CaPdTeO6 (No. 163); r2SCAN meta-GGA; CBM effective mass 5.00 m_e
BaAg2GeSe2S2 (Fmm2); r²SCAN+rVV10; CBM effective mass 0.20 m_e
C25H31O2Rh (No. 1); r²SCAN+rVV10; CBM effective mass 18.00 m_e
BaCu2(AsO4)2 (No. 2); r2SCAN meta-GGA; CBM effective mass 43.00 m_e
Mo(SO4)2 (P-1); r²SCAN+U+rVV10; CBM effective mass 7.90 m_e
Bi2PdO5 (No. 62); r2SCAN meta-GGA; CBM effective mass 0.47 m_e
Na2AgNdI6 (No. 146); r²SCAN+rVV10; CBM effective mass 1.80 m_e
RbRhH4 (No. 2); r2SCAN meta-GGA; CBM effective mass 1.00 m_e
BaFeN3 (No. 26); r2SCAN meta-GGA; CBM effective mass 1.50 m_e
BaAg2F4 (No. 88); r2SCAN meta-GGA; CBM effective mass 0.71 m_e
InBr2Cl (No. 8); r²SCAN+rVV10; CBM effective mass 0.45 m_e
C30H30CoN4O10 (No. 2); r²SCAN+rVV10; CBM effective mass 4.70 m_e
LaSc(BO3)2 (No. 148); r2SCAN meta-GGA; CBM effective mass 8.20 m_e
Na2MnNpCl8 (No. 10); r²SCAN+U+rVV10; CBM effective mass 23.00 m_e
CaZr2IrO8 (No. 65); r2SCAN meta-GGA; CBM effective mass 3.40 m_e
KMoF4 (No. 2); r²SCAN+U; CBM effective mass 1.70 m_e
lead dioxide (No. 141); r2SCAN meta-GGA; CBM effective mass 0.21 m_e
NaNi3O6 (No. 12); r²SCAN+U; CBM effective mass 2.30 m_e
Sm5Tb3N8 (No. 166); r2SCAN meta-GGA; CBM effective mass 0.15 m_e
RbGe3As3 (No. 62); r²SCAN+rVV10; CBM effective mass 0.37 m_e
Cu(PF6)F (No. 74); r2SCAN meta-GGA; CBM effective mass 15.00 m_e
TlCeSe2 (No. 166); r²SCAN+rVV10; CBM effective mass 10.00 m_e
Cs3RbAu2P2 (No. 6); r²SCAN+rVV10; CBM effective mass 0.39 m_e
IBrCl (P1); r²SCAN+rVV10; CBM effective mass 7.60 m_e